Computed values

According to HISS, an O vacancy with added N near the interface of orthorhombic Hf0.5Zr0.5O2(100) on amorphous SiO2 (0.3 Å into the orthorhombic Hf0.5Zr0.5O2 from interface 1) (remark: one site in one model; a metastable level in HSE06; the passivant doesn't stay bonded at the defect; includes a wider rearrangement of the stack; its depth differs with its charge; the same calculation in HSE06 missed its lab check) has a CTL (+5/+4) relative to the o-Hf0.5Zr0.5O2 VBM of 2.63 eV.

At the DFT-HSE06 level, an O vacancy with added 2 F near the interface of orthorhombic Hf0.5Zr0.5O2(100) on amorphous Al2O3 (0.0 Å into the amorphous Al2O3 from interface 1) (remark: one site in one model; a metastable level; includes a wider rearrangement of the stack; this method missed its lab check) shows a CTL (+1/0) relative to the o-Hf0.5Zr0.5O2 VBM of 1.31 eV.